{"compound": "CCHCHCHCH(C)O/Ru(10-15)", "method": "rev-vdW-DF2", "d(C_ads–Ru_surf), shortest [Å]": 2.00, "d(O_ads–Ru_surf), shortest [Å]": 1.94, "length of the longest C-C bond within the adsorbed species [Å]": 1.54, "intramolecular C–O bond length of the adsorbed species [Å]": 1.44}